At the PET-OMat-S (machine-learned potential) level, CsTl2NbTe3Se [Cm] shows a polycrystalline shear modulus in the Voigt-Reuss-Hill approximation of 5.62 GPa, an E<sub>VRH</sub> of 14.71 GPa, a Γ-point frequency of the computational cell's topmost phonon branch of 303.0 cm-1, a CsTl<sub>2</sub>NbTe<sub>4</sub>–CsTl<sub>2</sub>NbSe<sub>4</sub> mixing energy (I-42m endmembers as reference) of -5.682 meV/atom, a polycrystalline Poisson's ratio ν (Hill average) of 0.310 and an aggregate compressional wave velocity V<sub>P</sub> of 1.899 km/s.

At the DFT (r2SCAN) level, Ca substituting for Mg (Ca<sub>Mg</sub>) in MgCdZnO<sub>3</sub> [C2/m, #12] (1/6 substitution) shows a calculated widest band gap in the vicinity of the Fermi level of 1.297 eV and a calculated energy gap between occupied and unoccupied states of 1.297 eV.

At the hybrid DFT (HSE06) level, the (001) surface of Co6Cu [C2/m] (7.3 Å film) (remark: doubtful: it includes the strain energy of another functional's geometry) shows a surface formation energy of 2.01 J/m².

According to DFT (PBEsol), the ordered CdS<sub>0.4</sub>Te<sub>0.6</sub> (100) surface [Imm2, #44] (slab thickness = 8.8 Å) has an ionisation energy of 5.55 eV.

According to DFT (PBEsol), Sr<sub>4</sub>GaBi [C2/c, #15] has a calculated bandgap energy of 0.00 eV.

According to DFT (r2SCAN), Se substituting for S (next to 2 Nb and 1 W) in a sheet of NbWSnS6 (1 in 30) has a unit-cell edge length a of 3.371 Å, a lattice parameter b of 17.77 Å, a geometric thickness (center to center of the outermost atoms) of 3.376 Å, a mean dopant-site bond length (CN = 3) of 2.573 Å and a relative variation of the area per atom of 0.214 %.

According to DFT (r2SCAN), a (10-10) surface slab of Ca<sub>3</sub>IrAl<sub>3</sub>Si<sub>2</sub> (film thickness ~12 Å, plane indexed on the ordered lattice, Ba replacing the outermost Ca atoms) has a workfunction of 2.09 eV.

According to rVV10, neutral Sb on the As site (Sb<sub>As</sub>) (next to 4 Al) in ordered Ga<sub>0.25</sub>Al<sub>0.75</sub>As<sub>0.5</sub>Sb<sub>0.5</sub> [R3m, #160] (32-atom cell, chemical potentials of the pure elements) (remark: doubtful: it includes the strain energy of another functional's geometry) has a ΔE<sub>f</sub> of 0.78 eV.

According to DFT (r2SCAN), a neutral Ga vacancy defect (v<sub>Ga</sub>) in ordered Ba<sub>0.5</sub>Sr<sub>0.5</sub>PdGa [P-3m1, #164] (periodic cell with 24 atoms) has a DOS within ~0.4 eV of E<sub>F</sub> of 0.638 states/eV per atom.

At the GAM level, BaAgZn<sub>2</sub> [R3m, #160] shows a DOS within ~0.4 eV of E<sub>F</sub> of 0.617 states/eV per atom.

According to DFT (r2SCAN), neutral Pt on the Rh site (Pt<sub>Rh</sub>) in RhPtGa<sub>4</sub> [P4/mmm, #123] (periodic cell with 48 atoms) (remark: doubtful) has a DOS within ~0.4 eV of E<sub>F</sub> of 0.424 states/eV per atom.

According to r2SCAN+SOC, Cd substituting for In (Cd<sub>In</sub>) in CuInSiTe<sub>4</sub> [I-4, #82] (1/5 substitution) (remark: doubtful: it includes the strain energy of another functional's geometry) has a substitutional energy of 0.37 eV.